Simulation summary

| compound | space group | case | functional | remark | result |
|---|---|---|---|---|---|
| Ti4CrCN4 | C2/m | neutral N vacancy (next to 2 Cr and 4 Ti), 30-atom cell, from the pure elements | r2SCAN | not the ground state; doubtful: it includes the strain energy of another functional's geometry | ΔEf 2.74 eV |
| corundum-type Ti2O3 | R-3c | gold on the titanium site (AuTi), 6.25% Au substitution | GFN1-xTB (tight binding) | - | D(E) averaged from about 0.4 eV below to about 0.4 eV above EF 1.462 states/eV per atom |
| Tl2MoO4 | C2 | tungsten on the molybdenum site (WMo), site fraction 1/4 | r²SCAN+rVV10 | - | energy of substitution -0.57 eV |
| HfNi6Sb | P4/mmm | neutral vacant antimony site (VSb), 32-site supercell | PBEsol | - | D(E) averaged from about 0.4 eV below to about 0.4 eV above EF 0.815 states/eV per atom |